Formula & Symmetry & System & Functional & Result \\
\hline
copper(III) fluoride (CuF$_3$) & #182 & biaxial ε$_∥$ = -2%, (10$\bar{1}$0) plane & PET-MAD-S 1.6 (machine-learned potential) & volume 10.4 Å³ per atom \\
NbOsP & #216 & - & DFT-HSE06 & formation energy -0.60 eV per atom \\